{"compound": "Si3N4", "system": "recoiling N atom, β-Si3N4 structure, on a threefold axis, bonded to 3 Si, 182-atom cell at 0 K, kicked along [0.03 -0.27 0.24 1], 41° from pointing at a bonded neighbour, on a line that passes 0.9 Å from the N atom 2.7 Å ahead, one trajectory after a recoil of 17.2 eV", "method": "r2SCAN molecular dynamics", "primary knock-on atom (PKA) kinetic energy E_k at a simulation time of 27.54 fs [eV]": 1.79, "primary knock-on atom (PKA) kinetic energy E_k at a simulation time of 38.78 fs [eV]": 0.35, "primary knock-on atom (PKA) kinetic energy E_k at a simulation time of 59.83 fs [eV]": 0.78, "primary knock-on atom (PKA) kinetic energy E_k at a simulation time of 87.72 fs [eV]": 0.09, "primary knock-on atom (PKA) kinetic energy E_k at a simulation time of 129.83 fs [eV]": 0.03, "primary knock-on atom (PKA) kinetic energy E_k at a simulation time of 195.26 fs [eV]": 0.13}
{"compound": "Si", "space_group": "Fd-3m", "system": "struck Si lattice atom, struck atom bonded to 4 Si, 11.9 eV transferred, single event, 144 atoms per cell, 0 K, initial momentum along [-0.33 -0.95 -1], 49° off the direction to a bonded atom, Si lying 3.7 Å downrange at a lateral offset of 0.9 Å", "method": "r2SCAN molecular dynamics", "primary knock-on atom (PKA) kinetic energy E_k at a simulation time of 3.75 fs [eV]": 11.24, "primary knock-on atom (PKA) kinetic energy E_k at a simulation time of 5.03 fs [eV]": 10.79, "primary knock-on atom (PKA) kinetic energy E_k at a simulation time of 7.68 fs [eV]": 9.68, "primary knock-on atom (PKA) kinetic energy E_k at a simulation time of 11.95 fs [eV]": 8.08, "primary knock-on atom (PKA) kinetic energy E_k at a simulation time of 16.59 fs [eV]": 7.14, "primary knock-on atom (PKA) kinetic energy E_k at a simulation time of 24.95 fs [eV]": 5.60}
{"compound": "MgO", "space_group": "Fm-3m", "system": "struck O lattice atom, 184-atom simulation box at 0 K, individual trajectory at recoil energy 24.8 eV, 6 bonded Mg neighbours, impulse along [-0.24 -0.73 1] at 37° to the direction towards one of them, O atom 2.9 Å forward along the recoil axis and 0.7 Å off it", "method": "r2SCAN molecular dynamics", "primary knock-on atom (PKA) kinetic energy E_k at a simulation time of 2.6 fs [eV]": 23.45, "primary knock-on atom (PKA) kinetic energy E_k at a simulation time of 3.91 fs [eV]": 21.59, "primary knock-on atom (PKA) kinetic energy E_k at a simulation time of 5.92 fs [eV]": 17.34, "primary knock-on atom (PKA) kinetic energy E_k at a simulation time of 8.86 fs [eV]": 11.70, "primary knock-on atom (PKA) kinetic energy E_k at a simulation time of 12.38 fs [eV]": 8.59, "primary knock-on atom (PKA) kinetic energy E_k at a simulation time of 18.9 fs [eV]": 5.37}
{"compound": "SiGe", "space_group": "F-43m", "system": "struck Si lattice atom, 144-atom simulation box at 0 K, individual trajectory at recoil energy 11.9 eV, 4 bonded Ge neighbours, impulse along [-1 1 0.2] at 43° to the direction towards one of them, Si atom 3.9 Å forward along the recoil axis and 0.5 Å off it", "method": "r2SCAN molecular dynamics", "primary knock-on atom (PKA) kinetic energy E_k at a simulation time of 36.31 fs [eV]": 4.36, "primary knock-on atom (PKA) kinetic energy E_k at a simulation time of 55.95 fs [eV]": 1.56, "primary knock-on atom (PKA) kinetic energy E_k at a simulation time of 83.05 fs [eV]": 0.50, "primary knock-on atom (PKA) kinetic energy E_k at a simulation time of 122.8 fs [eV]": 0.44, "primary knock-on atom (PKA) kinetic energy E_k at a simulation time of 187.38 fs [eV]": 0.05, "primary knock-on atom (PKA) kinetic energy E_k at a simulation time of 276.81 fs [eV]": 0.05}
{"compound": "Al2O3", "system": "struck Al lattice atom, corundum phase, site bonded to 6 oxygen atoms, 190-atom box at 0 K, one simulation with 88.7 eV transferred to the atom, knock-on in the [1 -0.1 -0.9 0.02] direction, 42° from head-on with a bonded neighbor, initial line of flight missing the aluminum atom 2.8 Å ahead by 0.5 Å", "method": "r2SCAN molecular dynamics", "primary knock-on atom (PKA) kinetic energy E_k at a simulation time of 406.73 fs [eV]": 0.03}
{"compound": "SiC", "space_group": "F-43m", "system": "recoiling C atom, bonded to 4 Si, 184-atom cell at 0 K, kicked along [0.32 -0.48 1], 26° from pointing at a bonded neighbour, on a line that passes 0.8 Å from the Si atom 1.7 Å ahead, one trajectory after a recoil of 39.1 eV", "method": "r2SCAN molecular dynamics", "primary knock-on atom (PKA) kinetic energy E_k at a simulation time of 270.98 fs [eV]": 0.27}
{"compound": "GaAs", "space_group": "F-43m", "system": "struck As lattice atom, struck atom bonded to 4 Ga, 14.3 eV transferred, single event, 144 atoms per cell, 0 K, initial momentum along [1 0.08 0.09], 55° off the direction to a bonded atom, Ga lying 4.5 Å downrange at a lateral offset of 1.5 Å", "method": "r2SCAN molecular dynamics", "primary knock-on atom (PKA) kinetic energy E_k at a simulation time of 60.51 fs [eV]": 3.57, "primary knock-on atom (PKA) kinetic energy E_k at a simulation time of 91.61 fs [eV]": 0.60, "primary knock-on atom (PKA) kinetic energy E_k at a simulation time of 136.28 fs [eV]": 0.19, "primary knock-on atom (PKA) kinetic energy E_k at a simulation time of 203.78 fs [eV]": 0.04, "primary knock-on atom (PKA) kinetic energy E_k at a simulation time of 301.28 fs [eV]": 0.08, "primary knock-on atom (PKA) kinetic energy E_k at a simulation time of 451.28 fs [eV]": 0.08}
{"compound": "AlN", "space_group": "P63mc", "system": "struck N lattice atom, B4 (wurtzite) structure, knock-on atom with 4 bonds to Al, 192-atom box at 0 K, knock-on direction [0.11 0.08 -0.19 -1], 10° from aiming at a first neighbour, Al atom at forward distance 1.9 Å and lateral offset 0.3 Å, one simulation with 51.4 eV initial kinetic energy", "method": "r2SCAN molecular dynamics", "primary knock-on atom (PKA) kinetic energy E_k at a simulation time of 294.3 fs [eV]": 0.23}